At the r2SCAN ΔSCF on r2SCAN+rVV10 geometries level, an O atom (in H3O2Si; bonded to H and O; accepting an H bond from O, donating an H bond to O) of the adsorbed product of the step O-SiH3* + H2O2 → O-SiH2(OOH)* + H2 (earlier: SiH3(NiPr2) binds at O-H and loses NiPr2 as HNiPr2) on α-cristobalite SiO2(101) with 4.9 Q³ silanols/nm² (surface concentration Γ = 0.61 nm⁻²) (remark: its lab check passed, but had no case like this; the product may have lower forms) shows an O 1s XPS shift due to initial-state effects, measured from the substrate's own peak of 1.47 eV. According to r2SCAN ΔSCF on r2SCAN+rVV10 geometries, a surface O atom (bonded to 4 La; 0.9 Å below the adsorbate-free surface's top heavy atom) beside reacted SiCl4 (split into Cl3Si (on La and O) and Cl (on La)) on La2O3(0001) (hexagonal phase, clean surface) (surface concentration Γ = 0.83 nm⁻²) (remark: its lab check passed, but had no case like this; the substrate's O line converged slowly; other products may be lower) has an O 1s XPS shift due to initial-state effects, measured from the substrate's own peak of -0.35 eV.